Computed values

According to r2SCAN+U+rVV10 shifted to the HSE06 gap, Fr3CoO3 (P21/m) has an absorption threshold for vertical transitions at α = 1 μm⁻¹ of 3.32 eV, a theoretical energy difference ΔE (absorption onset minus band gap) of 0.15 eV, an absorption threshold for vertical transitions at α = 10 μm⁻¹ of 3.84 eV, a direct absorption coefficient at 589 nm of 0.00 per μm and an ideal solar cell efficiency for a 0.5 μm thick absorber with direct absorption only of 1.9 %.

According to r2SCAN shifted to the HSE06 gap, SrPb(CN2)Cl2 (No. 8) has an absorption threshold for vertical transitions at α = 1 μm⁻¹ of 4.12 eV, a theoretical energy difference ΔE (absorption onset minus band gap) of 0.10 eV, an absorption threshold for vertical transitions at α = 10 μm⁻¹ of 4.79 eV, a direct absorption coefficient at 589 nm of 0.00 per μm and an ideal solar cell efficiency for a 0.5 μm thick absorber with direct absorption only of 0.0 %.

At the r2SCAN shifted to the HSE06 gap level, CaGeSeO6 (No. 163) shows an absorption threshold for vertical transitions at α = 1 μm⁻¹ of 5.29 eV, a theoretical energy difference ΔE (absorption onset minus band gap) of 0.29 eV, an absorption threshold for vertical transitions at α = 10 μm⁻¹ of 5.71 eV, a direct absorption coefficient at 589 nm of 0.00 per μm and an ideal solar cell efficiency for a 0.5 μm thick absorber with direct absorption only of 0.0 %.

At the r2SCAN+U shifted to the HSE06 gap level, Li6CoO4 (No. 137) shows an absorption threshold for vertical transitions at α = 1 μm⁻¹ of 4.60 eV, a theoretical energy difference ΔE (absorption onset minus band gap) of 0.22 eV, an absorption threshold for vertical transitions at α = 10 μm⁻¹ of 4.72 eV, a direct absorption coefficient at 589 nm of 0.00 per μm and an ideal solar cell efficiency for a 0.5 μm thick absorber with direct absorption only of 0.0 %.

At the r2SCAN+rVV10 shifted to the HSE06 gap level, PbGe2Br6 (No. 12) shows an absorption threshold for vertical transitions at α = 1 μm⁻¹ of 3.25 eV, a theoretical energy difference ΔE (absorption onset minus band gap) of 0.26 eV, an absorption threshold for vertical transitions at α = 10 μm⁻¹ of 3.84 eV, a direct absorption coefficient at 589 nm of 0.00 per μm and an ideal solar cell efficiency for a 0.5 μm thick absorber with direct absorption only of 2.7 %.

At the r2SCAN+rVV10 shifted to the HSE06 gap level, C11H13NO3 (No. 2) shows an absorption threshold for vertical transitions at α = 1 μm⁻¹ of 3.98 eV, a theoretical energy difference ΔE (absorption onset minus band gap) of 0.01 eV, an absorption threshold for vertical transitions at α = 10 μm⁻¹ of 4.09 eV, a direct absorption coefficient at 589 nm of 0.00 per μm and an ideal solar cell efficiency for a 0.5 μm thick absorber with direct absorption only of 0.0 %.

At the r2SCAN shifted to the HSE06 gap level, rutile SnO2 (No. 136) shows an absorption threshold for vertical transitions at α = 1 μm⁻¹ of 3.62 eV, a theoretical energy difference ΔE (absorption onset minus band gap) of 0.78 eV, an absorption threshold for vertical transitions at α = 10 μm⁻¹ of 4.84 eV, a direct absorption coefficient at 589 nm of 0.00 per μm and an ideal solar cell efficiency for a 0.5 μm thick absorber with direct absorption only of 0.7 %.

According to r2SCAN shifted to the HSE06 gap, GdCu(SeO3)2Cl (No. 2) has an absorption threshold for vertical transitions at α = 1 μm⁻¹ of 3.66 eV, a theoretical energy difference ΔE (absorption onset minus band gap) of 0.02 eV, an absorption threshold for vertical transitions at α = 10 μm⁻¹ of 4.90 eV, a direct absorption coefficient at 589 nm of 0.00 per μm and an ideal solar cell efficiency for a 0.5 μm thick absorber with direct absorption only of 0.6 %.

At the r2SCAN+rVV10 shifted to the HSE06 gap level, LiSrScCl6 (No. 163) shows an absorption threshold for vertical transitions at α = 1 μm⁻¹ of 5.66 eV, a theoretical energy difference ΔE (absorption onset minus band gap) of 0.03 eV, an absorption threshold for vertical transitions at α = 10 μm⁻¹ of 5.71 eV, a direct absorption coefficient at 589 nm of 0.00 per μm and an ideal solar cell efficiency for a 0.5 μm thick absorber with direct absorption only of 0.0 %.

According to r2SCAN shifted to the HSE06 gap, CsGdBeF6 (P21/m) has an absorption threshold for vertical transitions at α = 1 μm⁻¹ of 9.73 eV, a theoretical energy difference ΔE (absorption onset minus band gap) of 0.12 eV, an absorption threshold for vertical transitions at α = 10 μm⁻¹ of 9.89 eV, a direct absorption coefficient at 589 nm of 0.00 per μm and an ideal solar cell efficiency for a 0.5 μm thick absorber with direct absorption only of 0.0 %.

According to r2SCAN shifted to the HSE06 gap, Zn2NCl (No. 122) has an absorption threshold for vertical transitions at α = 1 μm⁻¹ of 3.20 eV, a theoretical energy difference ΔE (absorption onset minus band gap) of 0.03 eV, an absorption threshold for vertical transitions at α = 10 μm⁻¹ of 4.33 eV, a direct absorption coefficient at 589 nm of 0.00 per μm and an ideal solar cell efficiency for a 0.5 μm thick absorber with direct absorption only of 2.7 %.

According to r2SCAN+rVV10 shifted to the HSE06 gap, C5H9FN2O3 (No. 19) has an absorption threshold for vertical transitions at α = 1 μm⁻¹ of 6.53 eV, a theoretical energy difference ΔE (absorption onset minus band gap) of 0.22 eV, an absorption threshold for vertical transitions at α = 10 μm⁻¹ of 7.08 eV, a direct absorption coefficient at 589 nm of 0.00 per μm and an ideal solar cell efficiency for a 0.5 μm thick absorber with direct absorption only of 0.0 %.

According to r2SCAN shifted to the HSE06 gap, PbCdF4 (No. 123) has an absorption threshold for vertical transitions at α = 1 μm⁻¹ of 5.25 eV, a theoretical energy difference ΔE (absorption onset minus band gap) of 0.68 eV, an absorption threshold for vertical transitions at α = 10 μm⁻¹ of 5.97 eV, a direct absorption coefficient at 589 nm of 0.00 per μm and an ideal solar cell efficiency for a 0.5 μm thick absorber with direct absorption only of 0.0 %.

At the r2SCAN shifted to the HSE06 gap level, BaNdReN4 (No. 11) (remark: 4f levels left out) shows an absorption threshold for vertical transitions at α = 1 μm⁻¹ of 3.40 eV, a theoretical energy difference ΔE (absorption onset minus band gap) of 0.25 eV, an absorption threshold for vertical transitions at α = 10 μm⁻¹ of 3.90 eV, a direct absorption coefficient at 589 nm of 0.00 per μm and an ideal solar cell efficiency for a 0.5 μm thick absorber with direct absorption only of 1.8 %.

At the r2SCAN+rVV10 shifted to the HSE06 gap level, N3H (No. 9) shows an absorption threshold for vertical transitions at α = 1 μm⁻¹ of 5.51 eV, a theoretical energy difference ΔE (absorption onset minus band gap) of 0.08 eV, an absorption threshold for vertical transitions at α = 10 μm⁻¹ of 6.45 eV, a direct absorption coefficient at 589 nm of 0.00 per μm and an ideal solar cell efficiency for a 0.5 μm thick absorber with direct absorption only of 0.0 %.

According to r2SCAN shifted to the HSE06 gap, Na3BP2O8 (No. 15) has an absorption threshold for vertical transitions at α = 1 μm⁻¹ of 7.92 eV, a theoretical energy difference ΔE (absorption onset minus band gap) of 0.72 eV, an absorption threshold for vertical transitions at α = 10 μm⁻¹ of 8.87 eV, a direct absorption coefficient at 589 nm of 0.00 per μm and an ideal solar cell efficiency for a 0.5 μm thick absorber with direct absorption only of 0.0 %.